First-principles data

HSE06 on r2SCAN+rVV10 geometries run on a free-standing (011) film of 8 cation layers cut from monoclinic (P21/c) HfO2, at -3% biaxial strain, bare (remark: not checked against measurements; the k-mesh can miss a band edge) finished: electron affinity (from the bulk band edge, mean of both faces) = 2.45 eV
DFT-PBEsol run on Sc/Nb co-substituted Pca2₁ HfO₂ (Sc on 12.5% of cation sites, Nb on 12.5% of cation sites), stress-free, one quasi-random Hf24Sc4Nb4O64 cell, single domain, axis 1 the long one and 3 along the polarization as counted from fluorite (remark: not checked against measurements) finished: piezoelectric constant d33 = -1.8 pm/V, piezoelectric constant d31 = -4.2 pm/V, piezoelectric constant d32 = -2.2 pm/V, piezoelectric constant d15 = -4.0 pm/V, piezoelectric constant d24 = 8.5 pm/V, piezoelectric constant d33,f of a clamped film (along c) = -3.63 pm/V